According to rev-vdW-DF2, CHOH adsorbed on the Ir(111) surface precovered with 5.8 × 10^14 CH₃C/cm² (A = 1.03 nm²) has a d_min(C–Ir), adsorbate C to surface Ir of 2.09 angstrom, an adsorbate C–H bond length of 1.10 angstrom, an adsorbate C–O bond length of 1.38 angstrom and an adsorbate O–H bond length of 0.99 angstrom.